direct dissociation of CO* to adsorbed C and adsorbed O over Rh(100)
functional: harmonic transition-state theory on rev-vdW-DF2
remark: this method missed its lab check on barriers
200 °C forward rate constant, log10(k/s⁻¹): -8.6
300 °C forward rate constant, log10(k/s⁻¹): -5.0
400 °C forward rate constant, log10(k/s⁻¹): -2.5
log10 of the reverse rate constant in s⁻¹ at 300 °C, per site at unit coverages: -2.8
log10 of the reactive sticking probability at 300 °C: -2.7

the reaction Mo(CH2CHCHCH2)3* → Mo(CH2CHCHCH2)2(CH2CHCHCH)* + H* on Mo(110) precovered with 1.7 CH2CHCHCH2 per nm², 1.75 nm² cell
functional: harmonic transition-state theory on optB88-vdW//rev-vdW-DF2
remark: the same calculation in rev-vdW-DF2 missed its lab check on clean surfaces' barriers; may be too fast, as any rise to the separated fragments isn't counted
200 °C forward rate constant, log10(k/s⁻¹): 12.0
300 °C forward rate constant, log10(k/s⁻¹): 12.3
400 °C forward rate constant, log10(k/s⁻¹): 12.4

(CH3)2NNH2(a) → N(CH3)2(a) + NH2(a) on Ru(0001) precovered with 9.8 × 10¹⁴ NH/cm², 1.02 nm² cell
functional: harmonic transition-state theory on RPBE//rev-vdW-DF2
remark: the layer rearranges into a higher form than its reference, and a lower one may exist; may be too fast, as any rise to the separated fragments isn't counted
200 °C forward rate constant, log10(k/s⁻¹): -7.2
300 °C forward rate constant, log10(k/s⁻¹): -4.1
400 °C forward rate constant, log10(k/s⁻¹): -1.9

MoCl4* + SiCl3* → MoCl3* + SiCl4* on Mo5Si3(110) (Si termination)
functional: harmonic transition-state theory on rev-vdW-DF2
remark: this method missed its lab check on barriers; a bond is so stretched that an adsorbate may be little more than its pieces; close to its periodic image, so may depend on the cell's size; the barrier may be far too high, as the path may not begin at the reactant's lowest pose; the path's real top is probably higher; only an estimate, as no saddle converged
200 °C forward rate constant per site at unit coverages, log10(k/s⁻¹): -7.2
300 °C forward rate constant per site at unit coverages, log10(k/s⁻¹): -3.7
400 °C forward rate constant per site at unit coverages, log10(k/s⁻¹): -1.2

reaction Al(CH2CHCH2)(N(CH3)2)2* → Al(N(CH3)2)2* + CH2CHCH2* on Al-terminated Ni2Al3(10-11)
functional: harmonic transition-state theory on optB88-vdW//rev-vdW-DF2
remark: the same calculation in rev-vdW-DF2 missed its lab check on barriers; the barrier may be too low, as DFT didn't follow the whole path; the barrier may be far too high, as the path may not begin at the reactant's lowest pose
200 °C forward rate constant, log10(k/s⁻¹): 6.9
300 °C forward rate constant, log10(k/s⁻¹): 8.2
400 °C forward rate constant, log10(k/s⁻¹): 9.0
log10 of the reverse rate constant in s⁻¹ at 300 °C, per site at unit coverages: 4.3
log10 of the reactive sticking probability at 300 °C: 0.0

CH3O* dissociation to CH3* + O* at the (100) surface of iridium
functional: harmonic transition-state theory on r²SCAN+rVV10//rev-vdW-DF2
remark: the same calculation in rev-vdW-DF2 missed its lab check on barriers
200 °C forward rate constant, log10(k/s⁻¹): -4.8
300 °C forward rate constant, log10(k/s⁻¹): -1.6
400 °C forward rate constant, log10(k/s⁻¹): 0.6
log10 of the reverse rate constant in s⁻¹ at 300 °C, per site at unit coverages: -4.8

the reaction Hf(NH3)I2* → Hf(NH3)I* + I* on Hf/N-terminated HfN(100)
functional: harmonic transition-state theory on RPBE//rev-vdW-DF2
200 °C forward rate constant, log10(k/s⁻¹): 9.2
300 °C forward rate constant, log10(k/s⁻¹): 9.9
400 °C forward rate constant, log10(k/s⁻¹): 10.4

surface reaction Al(C2H5)2Cl* → Al(C2H5)Cl* + C2H5* on θ-phase CuAl2(101) (Al/Cu termination)
functional: harmonic transition-state theory on optB88-vdW//rev-vdW-DF2
remark: the same calculation in rev-vdW-DF2 missed its lab check on barriers; the saddle is mainly another motion than the bond's breaking
200 °C forward rate constant, log10(k/s⁻¹): 7.4
300 °C forward rate constant, log10(k/s⁻¹): 8.3
400 °C forward rate constant, log10(k/s⁻¹): 8.8
log10 of the reverse rate constant in s⁻¹ at 300 °C, per site at unit coverages: 8.5
log10 of the reactive sticking probability at 300 °C: 0.0

dissociation of adsorbed SiH2I2 into adsorbed SiHI2 and H on PF3-precovered Ni/Si-terminated NiSi(111) (2.6 PF3/nm²), 1.16 nm² cell
functional: harmonic transition-state theory on rev-vdW-DF2
remark: this method missed its lab check on clean surfaces' barriers; it may split as it lands; the barrier may be too high, as the path starts above the reactants' lowest state; the layer rearranges into a higher form than its reference, and a lower one may exist
200 °C forward rate constant, log10(k/s⁻¹): 6.2
300 °C forward rate constant, log10(k/s⁻¹): 7.2
400 °C forward rate constant, log10(k/s⁻¹): 7.9

decomposition of surface-bound AlH(CH3)2 to surface-bound Al(CH3)2 and H on Al-terminated RuAl(100) bearing an EtCp precoverage of 2.5 per nm², 1.61 nm² cell
functional: harmonic transition-state theory on rev-vdW-DF2
remark: this method missed its lab check on clean surfaces' barriers; the layer rearranges into a higher form than its reference, and a lower one may exist; the search may have missed a lower arrangement of the layer
200 °C forward rate constant, log10(k/s⁻¹): -1.6
300 °C forward rate constant, log10(k/s⁻¹): 1.0
400 °C forward rate constant, log10(k/s⁻¹): 2.8
log₁₀ of the reaction probability per gas-surface collision at 300 °C, without blocking by the layer: -8.4

the reaction H2* → 2 H* on Al/Ni-terminated NiAl(110) precovered with 7.5 I per nm², 0.94 nm² cell
functional: harmonic transition-state theory on r²SCAN+rVV10//rev-vdW-DF2
remark: the same calculation in rev-vdW-DF2 missed its lab check on clean surfaces' barriers; getting through the layer probably has a higher barrier
200 °C forward rate constant, log10(k/s⁻¹): 5.6
300 °C forward rate constant, log10(k/s⁻¹): 6.4
400 °C forward rate constant, log10(k/s⁻¹): 6.9
log10 of the reverse rate constant in s⁻¹ at 300 °C, per site at unit coverages: 8.5
log₁₀ of the reaction probability per gas-surface collision at 300 °C, without blocking by the layer: -5.5

reaction ScBr3(a) + H(a) → ScBr2(a) + HBr(a) on Sc/Si-terminated (010) ScSi (axis setting c < a < b)
functional: harmonic transition-state theory on optB88-vdW//rev-vdW-DF2
remark: the same calculation in rev-vdW-DF2 missed its lab check on barriers; the path's real top is probably higher; probably too high; only an estimate, as no saddle converged
200 °C forward rate constant per site at unit coverages, log10(k/s⁻¹): -20.2
300 °C forward rate constant per site at unit coverages, log10(k/s⁻¹): -14.1
400 °C forward rate constant per site at unit coverages, log10(k/s⁻¹): -9.8

the reaction SiHCl3* → SiCl3* + H* on Si-terminated tetragonal MoSi2(112) precovered with 16.9 F per nm², 1.24 nm² cell
functional: harmonic transition-state theory on r²SCAN+rVV10//rev-vdW-DF2
remark: the same calculation in rev-vdW-DF2 missed its lab check on clean surfaces' barriers; the surface itself rearranges; the layer has a lower arrangement that the search missed; the layer rearranges into a higher form than its reference, and a lower one may exist; may include a further rebuilding of the surface; further bonds break past the saddle
200 °C forward rate constant, log10(k/s⁻¹): -27.0
300 °C forward rate constant, log10(k/s⁻¹): -20.1
400 °C forward rate constant, log10(k/s⁻¹): -15.3

reaction H2* → 2 H* on Si-terminated PtSi(011) (axes b < a < c) precovered with 5.1 H per nm², 1.58 nm² cell
functional: harmonic transition-state theory on r²SCAN+rVV10//rev-vdW-DF2
remark: the same calculation in rev-vdW-DF2 missed its lab check on clean surfaces' barriers
200 °C forward rate constant, log10(k/s⁻¹): 3.7
300 °C forward rate constant, log10(k/s⁻¹): 4.8
400 °C forward rate constant, log10(k/s⁻¹): 5.5
log10 of the reverse rate constant in s⁻¹ at 300 °C, per site at unit coverages: 8.1
log₁₀ of the reaction probability per gas-surface collision at 300 °C, without blocking by the layer: -7.0

surface reaction SiH2I2(a) → SiHI2(a) + H(a) on the Si termination of Mo3Si(110) in the presence of 8.9 preadsorbed Si atoms per nm², 1.35 nm² cell
functional: harmonic transition-state theory on optB88-vdW//rev-vdW-DF2
remark: the same calculation in rev-vdW-DF2 missed its lab check on clean surfaces' barriers; DFT didn't follow the whole path
200 °C forward rate constant, log10(k/s⁻¹): 9.4
300 °C forward rate constant, log10(k/s⁻¹): 9.8
400 °C forward rate constant, log10(k/s⁻¹): 10.1
log10 of the reactive sticking probability at 300 °C: -0.7

dissociation of adsorbed cyclo[CH2CH2CH2CH2CH2] into adsorbed cyclo[CH2CH2CH2CH2CH] and adsorbed H on the Al/Cu-terminated η2-CuAl(001) slab (axis convention b < c < a)
functional: harmonic transition-state theory on rev-vdW-DF2
remark: this method missed its lab check on barriers
200 °C forward rate constant, log10(k/s⁻¹): 0.0
300 °C forward rate constant, log10(k/s⁻¹): 2.0
400 °C forward rate constant, log10(k/s⁻¹): 3.5
log10 of the reverse rate constant in s⁻¹ at 300 °C, per site at unit coverages: 1.1
log10 of the reactive sticking probability at 300 °C: -10.1

CH2NCH2* dissociation to CH2NCH* + H* at the (111) surface of platinum
functional: harmonic transition-state theory on r²SCAN+rVV10//rev-vdW-DF2
remark: the same calculation in rev-vdW-DF2 missed its lab check on barriers
200 °C forward rate constant, log10(k/s⁻¹): 6.4
300 °C forward rate constant, log10(k/s⁻¹): 7.7
400 °C forward rate constant, log10(k/s⁻¹): 8.6
log10 of the reverse rate constant in s⁻¹ at 300 °C, per site at unit coverages: 4.8